Computed values

Task: estimate the HSE06 on r2SCAN geometries result for an O atom (bonded to 2 In and 2 Zn; 2.39 Å from the defect) at an O vacancy holding one H (charge +1; as H on metal; the missing O was bonded to 2 In and 1 Zn; nearest metals In at 2.1 Å, In at 2.1 Å, Zn at 2.3 Å, Ga at 2.9 Å and Zn at 3.1 Å) in InGaZnO₄ in the amorphous phase (remark: such values missed their lab check; a learned potential made the glass; the structure isn't a minimum in HSE06).
Answer: C_Q(¹⁷O) 2.58 MHz

Task: estimate the r2SCAN with semicore states result for an O atom (bonded to 2 In and 2 Zn at 1.96 to 2.27 Å) in In-Ga-Zn oxide (amorphous, 1:3:6 metal atomic ratio) (undefected host, quenched structure no. 3) (remark: such values missed their lab check; a learned potential made the glass; the sign means little, as η is near 1).
Answer: C_Q(¹⁷O) 2.25 MHz

Q: What does HSE06 on r2SCAN geometries give for an O atom (bonded to 3 In and 1 Zn at 1.94 to 2.14 Å) in amorphous In-Zn oxide (In:Zn = 2:1) (defect-free, quenched sample 2) (remark: such values missed their lab check; a learned potential made the glass)?
A: The C_Q(¹⁷O) is -1.17 MHz.

Q: What does r2SCAN with semicore states give for an O atom (bonded to 1 In, 1 Ga and 1 Zn at 1.83 to 2.10 Å) in In-Ga-Zn oxide (amorphous, 2:2:1 metal atomic ratio) (undefected host, quenched structure no. 2) (remark: such values missed their lab check; a learned potential made the glass)?
A: The C_Q(¹⁷O) is 3.67 MHz.

Task: estimate the LAK on r2SCAN geometries result for an O atom (bonded to 4 Zn; 3.72 Å from the defect) at interstitial H (charge +1; as a hydroxyl; nearest metals Zn at 2.5 Å, Zn at 2.6 Å, In at 2.7 Å, In at 3.0 Å and Zn at 3.3 Å) in In-Ga-Zn oxide (amorphous, 5:1:6 metal atomic ratio) (remark: such values missed their lab check; a learned potential made the glass; the sign means little, as η is near 1).
Answer: C_Q(¹⁷O) -1.48 MHz

Task: estimate the LAK on r2SCAN geometries result for an O atom (bonded to 2 In and 2 Zn; 3.98 Å from the defect) at interstitial H (charge -1; as a hydroxyl; nearest metals In at 2.6 Å, Zn at 2.6 Å, In at 2.6 Å, Zn at 2.7 Å and In at 2.9 Å) in a-InZnO (In:Zn = 1:1) (remark: such values missed their lab check; a learned potential made the glass; it may ionize in a larger cell; metals trap two of the electrons, and in HSE06 such forms are almost never as stable as charge +1).
Answer: C_Q(¹⁷O) 2.51 MHz

Task: estimate the r2SCAN result for an O atom (bonded to 1 In and 2 Ga at 1.83 to 2.13 Å) in amorphous In-Ga oxide (In:Ga = 1:1) (defect-free, quenched sample 1) (remark: such values missed their lab check; a learned potential made the glass).
Answer: C_Q(¹⁷O) 4.38 MHz and EFG tensor asymmetry 0.08

Task: estimate the r2SCAN result for an O atom (bonded to 2 In, 1 Ga and 1 Zn; 3.23 Å from the defect) at interstitial H (charge +1; as a hydroxyl; nearest metals Zn at 2.3 Å, In at 2.6 Å, In at 2.6 Å, Zn at 2.6 Å and In at 3.0 Å) in In-Ga-Zn oxide (amorphous, 4:2:3 metal atomic ratio) (remark: such values missed their lab check; a learned potential made the glass; the structure isn't a minimum in HSE06; includes a lasting rearrangement of the glass).
Answer: C_Q(¹⁷O) -3.70 MHz and EFG tensor asymmetry 0.48